Calculated properties

| Formula | System | Theory | Remark | net Ru deposition per ALD cycle at 400 °C [atoms/nm²] |
|---|---|---|---|---|
| thermal atomic layer deposition of ruthenium from Ru(acac)2(CO)2 and HCOOH on the Ru(10-11) surface | doses: 10 Pa for 2 s then 100 Pa for 10 s, with 5 s purges, acac: acetylacetonate | a mean-field microkinetic model on r2SCAN+rVV10//rev-vdW-DF2 (worse than guessing on published processes) | this model missed its lab check; the precursor already loosens a ligand as it lands; the model has no sink for the precursor's carbon, so any that stays limits growth; self-limited growth | 2.5 |